| crystal | case | theory | remark | result |
|---|---|---|---|---|
| thermal ALD of TiAl on Al-terminated γ-TiAl(110) from TiF4, then Al(CH3)3 | doses: 10 Pa for 2 s then 100 Pa for 10 s, with 5 s purges | a mean-field microkinetic model on optB88-vdW//rev-vdW-DF2 (worse than guessing on published processes) | this model missed its lab check; saturation is unsure, as dense layers rebuild the surface; no growth of TiAl, with solid C favoured; that may be false, as this functional puts deposition too far uphill; not yet steady | net Al atom uptake per ALD cycle at 400 °C 0.070 atoms/nm²; net Ti atom uptake per ALD cycle at 400 °C 0.00 atoms/nm² |
| amorphous InGaZnO<sub>4</sub> with a low mass density of 5.53 g cm⁻³ | In atom (with a share of the trapped electrons; neighbours O at 2.16, 2.18, 2.18 and 2.34 Å; nearest metal Zn at 2.57 Å; 2.91 Å from the defect) at interstitial H (charge -1; as a hydroxyl; nearest metals Ga at 2.4 Å, Zn at 2.5 Å, Ga at 2.7 Å, In at 2.9 Å and Zn at 3.0 Å) | r2SCAN | not checked against measurements; a learned potential made the glass; metals trap two of the electrons, and in HSE06 such forms are almost never as stable as charge +1; includes a lasting rearrangement of the glass; without the cell's charged background, about 0.2 eV higher per unit of positive charge; with the core hole its sign may differ | initial-state In 1s core-level binding energy shift relative to the In average in the defect-free film -0.29 eV; In 1s BE shift (initial state only, same atom, defective minus pristine) -0.15 eV |
| interstitial H near the interface of pseudomorphic Si0.75Ge0.25 on Si(001) | 4.1 Å into the Si0.75Ge0.25 from interface 1, bonded to 1 Ge + 1 Si at charge +1, bonded to 1 Si at charge -1, Fermi level at the VBM of Si0.75Ge0.25, against H2 molecules | r2SCAN | one site in one model; not checked against measurements | E<sub>form</sub>(q = +1) 1.29 eV; E<sub>form</sub>(q = 0) 1.67 eV; E<sub>form</sub>(q = -1) 1.78 eV |
| the aqueous cleavage of the Si-C bond of Si(CH2SiH3)2(OH)-CH2SiH3 (a cluster model of SiC or SiCO) by acid hydrolysis with H3O⁺ | 3 further explicit waters, etchant at 1 mol/L, dissociative path | ωB97M-V/SMD//B3LYP-D4 | this method missed its lab check; probably too high, as the hydronium must stay beside the bond | gas-phase electronic contribution to ΔG‡ at 25 °C 45.9 kJ/mol; implicit solvation contribution to the free energy barrier at 25 °C 48.5 kJ/mol; ZPE contribution to ΔG‡ at 25 °C 3.3 kJ/mol; thermal enthalpy correction to ΔG‡ (excluding ZPE) at 25 °C -3.5 kJ/mol; −TΔ‡S (25 °C) 62.1 kJ/mol |